Calculated properties

Q: What does r²SCAN give for NdMoBO6 in P2_1/c (remark: 4f levels left out)?
A: The hydrostatic pressure coefficient of the energy gap is -66.3 meV/GPa, the calculated volume deformation potential of the band gap aV is 5.28 eV and the bulk modulus is 79.6 GPa.

Task: estimate the r2SCAN+rVV10 result for C6H12Br2N4NiO2 in P2_1/c.
Answer: hydrostatic pressure coefficient of the energy gap 3.0 meV/GPa, calculated volume deformation potential of the band gap aV -0.04 eV, calculated volume deformation potential of the minimum direct band gap 0.03 eV, log-log slope of magnetic moment versus volume 0.00 and bulk modulus 14.9 GPa

Q: What does r2SCAN+U give for ZrV2F8 in C2/m?
A: The hydrostatic pressure coefficient of the energy gap is -7.8 meV/GPa, the calculated volume deformation potential of the band gap aV is 0.48 eV, the log-log slope of magnetic moment versus volume is 0.08 and the bulk modulus is 61.3 GPa.

Task: estimate the r²SCAN result for Ba3OsN3 in P6_3/m.
Answer: hydrostatic pressure coefficient of the energy gap 12.0 meV/GPa, calculated volume deformation potential of the band gap aV -0.66 eV, calculated volume deformation potential of the minimum direct band gap -0.27 eV, log-log slope of magnetic moment versus volume 0.40 and bulk modulus 54.9 GPa